(111)-oriented B2 CoAl surface (Pm-3m, #221)
functional: r2SCAN meta-GGA
E_surf: 2.61 J m⁻²

Hf2GeC (P63/mmc, #194)
functional: r2SCAN meta-GGA
cell volume per atom: 15.8 Å³/atom

(110)-oriented L12 LiAl3 surface
functional: r2SCAN meta-GGA
workfunction: 3.96 eV

Rb2Cd3SnP4 (Cm, #8)
functional: HSE06+D3
calculated minimum direct band gap: 0.18 eV
calculated band gap including spin-orbit coupling: 0.18 eV
volumetric mass density: 4.86 g/cm^3
formation energy ΔEcp relative to the most competing phases: 2 meV per atom

Sc2Ti2N3 (C2/m), (11-2) surface
functional: r2SCAN meta-GGA
workfunction: 2.85 eV

(11-24)-oriented SrLaIn surface (P63/mmc, #194)
functional: r2SCAN meta-GGA
workfunction: 2.81 eV

SrSe2S (P-421m)
functional: r2SCAN+rVV10
cell volume per atom: 24.9 Å³/atom

Ba7Hg31 (P-6m2, #187)
functional: r2SCAN meta-GGA
cell volume per atom: 28.2 Å³/atom

wadsleyite (Mg2SiO4), ion: Na, by: interstitial, directions: 1
functional: r2SCAN (on a learned potential's structures, which DFT didn't relax again where its forces were small, with any size correction from that potential's own relaxations)
remark: here with no correction for the supercell's size
migration energy Em of Na_i along the easiest route: 2.297 eV

Al8SbAs7 (F-43m), Co on Al's site
functional: the study of a defect (r2SCAN, against HSE06's band edges)
energy of formation of the defect with the Fermi energy at the gap centre, in the growth limit that favours it: 1.93 eV
formation energy of the defect on its preferred site (Fermi level at midgap, most favourable chemical potentials): 1.93 eV

Ta2CuGa3 (P63/mmc)
functional: GGA-PBEsol
volumetric mass density: 12.14 g/cm^3
formation energy ΔEcp relative to the most competing phases: -14 meV per atom
DOS(EF): 0.19 per eV per atom

Rb3In2Sb3 (Cmcm, #63)
functional: r2SCAN+rVV10
elongation of the equilibrium crystal habit: 1.44
Wulff shape flatness: 1.802
area fraction of the dominant facet family in the Wulff shape: 42 %
surface energy weighted by Wulff facet area fractions: 0.31 J m⁻²
energy of formation of a 5 nm nanocrystal: -0.400 eV/atom
equilibrium morphology sphericity: 0.84